Within RPBE on rescaled rev-vdW-DF2 geometries, subsurface interstitial F under the stepped Mo(321) surface (1.8 F atoms/nm², most stable site 2.15 to 4.3 Å deep) (remark: the same calculation in rev-vdW-DF2 missed its lab check on pure metals) is found to have a F absorption energy relative to gas-phase HF − ½ H<sub>2</sub> (negative = exothermic) of 4.45 eV and an energy referenced to fluorine adsorbed on the surface of 6.17 eV.
Within RPBE on rescaled rev-vdW-DF2 geometries, subsurface interstitial P under the Al/Sc-terminated Al3Sc(111) surface (1.1 P atoms/nm², most stable site 2.15 to 4.3 Å deep) (remark: the same calculation in rev-vdW-DF2 missed its lab check on pure metals; a host atom moved far off its site; metastable, as a structure with a displaced host atom lies over 1 eV lower) is found to have an E<sub>abs</sub>(P) vs. PH<sub>3</sub>(g) − 3/2 H<sub>2</sub>(g) (exothermic if < 0) of 1.33 eV and an energy referenced to phosphorus adsorbed on the surface of 2.37 eV.
Within RPBE on rescaled rev-vdW-DF2 geometries, subsurface interstitial N under the Cu(111) surface (2.0 N atoms/nm², most stable site 2.15 to 4.3 Å deep) (remark: the same calculation in rev-vdW-DF2 missed its lab check on pure metals) is found to have an E<sub>abs</sub>(N) vs. NH<sub>3</sub>(g) − 3/2 H<sub>2</sub>(g) (exothermic if < 0) of 3.17 eV and an energy referenced to nitrogen adsorbed on the surface of 0.66 eV.
Within BEEF-vdW on rescaled rev-vdW-DF2 geometries, H incorporated interstitially just under the mixed Ni–Si termination of NiSi(010) (axes b < a < c, 1.7 H atoms/nm², most stable site 2.15 to 4.3 Å deep) (remark: the same calculation in rev-vdW-DF2 missed its lab check on pure metals) is found to have a dissociative absorption energy of gaseous H<sub>2</sub> per H atom (negative for exothermic uptake) of 1.12 eV and an energy referenced to hydrogen adsorbed on the surface of 1.48 eV.
subsurface interstitial F under the Al-terminated γ-TiAl(110) surface (indices of the four-atom cell, 1.5 F atoms/nm², most stable site up to 2.15 Å deep) was studied in RPBE on rescaled rev-vdW-DF2 geometries (remark: the same calculation in rev-vdW-DF2 missed its lab check on pure metals), where its F absorption energy relative to gas-phase HF − ½ H<sub>2</sub> (negative = exothermic) equals 1.13 eV and its energy referenced to fluorine adsorbed on the surface equals 2.40 eV.
Within rev-vdW-DF2, Rh(100) with subsurface interstitial N (energetically most favourable site up to 2.15 Å into the slab, at 1.7 N atoms per square nanometre) (remark: this method missed its lab check on pure metals) is found to have an E<sub>abs</sub>(N) vs. NH<sub>3</sub>(g) − 3/2 H<sub>2</sub>(g) (exothermic if < 0) of 1.83 eV and an energy referenced to nitrogen adsorbed on the surface of 1.58 eV.
Pd(111) with subsurface interstitial O (O coverage of 1.7 atoms/nm², most favorable site 2.15 to 4.3 Å beneath the surface) was studied in rev-vdW-DF2 (remark: this method missed its lab check on pure metals), where its E<sub>abs</sub>(O) relative to gas-phase H<sub>2</sub>O minus H<sub>2</sub> (negative = energetically favorable) equals 2.99 eV and its energy referenced to oxygen adsorbed on the surface equals 2.08 eV.
Nb(110) with subsurface interstitial H (H coverage of 1.6 atoms/nm², most favorable site 2.15 to 4.3 Å beneath the surface) was studied in RPBE on rescaled rev-vdW-DF2 geometries (remark: the same calculation in rev-vdW-DF2 missed its lab check on pure metals), where its dissociative absorption energy of gaseous H<sub>2</sub> per H atom (negative for exothermic uptake) equals -0.29 eV and its energy referenced to hydrogen adsorbed on the surface equals 0.51 eV.
Within r2SCAN+rVV10 on rescaled rev-vdW-DF2 geometries, F incorporated interstitially just under the mixed Al–Co termination of CoAl(110) (energetically most favourable site up to 2.15 Å into the slab, at 1.5 F atoms per square nanometre) (remark: the same calculation in rev-vdW-DF2 missed its lab check on pure metals; the slab may have a lower magnetic state) is found to have a F absorption energy relative to gas-phase HF − ½ H<sub>2</sub> (negative = exothermic) of 3.27 eV and an energy referenced to fluorine adsorbed on the surface of 4.30 eV.
Within r2SCAN+rVV10 on rescaled rev-vdW-DF2 geometries, Ir(111) with subsurface interstitial Cl (Cl coverage of 1.7 atoms/nm², most favorable site 2.15 to 4.3 Å beneath the surface) (remark: the same calculation in rev-vdW-DF2 missed its lab check on pure metals; a whole plane shifted sideways, so it may depend on the slab's size; metastable, as a structure with a displaced host atom lies over 1 eV lower) is found to have a Cl absorption energy relative to gas-phase HCl − ½ H<sub>2</sub> (negative = exothermic) of 8.38 eV and an energy referenced to chlorine adsorbed on the surface of 9.37 eV.
subsurface interstitial H under the Ru(10-10) surface (1.4 H atoms/nm², most stable site up to 2.15 Å deep) was studied in rev-vdW-DF2 (remark: this method missed its lab check on pure metals), where its dissociative absorption energy of gaseous H<sub>2</sub> per H atom (negative for exothermic uptake) equals 0.50 eV and its energy referenced to hydrogen adsorbed on the surface equals 1.06 eV.
B absorbed interstitially just under the Si-terminated (111) surface of TiSi<sub>2</sub> (C54) (axes a < b < c, 1.5 B atoms/nm², most stable site 2.15 to 4.3 Å deep) was studied in rev-vdW-DF2 (remark: this method missed its lab check on pure metals; the clean surface is partly reconstructed), where its E<sub>abs</sub>(B) vs. BH<sub>3</sub>(g) − 3/2 H<sub>2</sub>(g) (exothermic if < 0) equals -0.22 eV and its energy referenced to boron adsorbed on the surface equals 0.51 eV.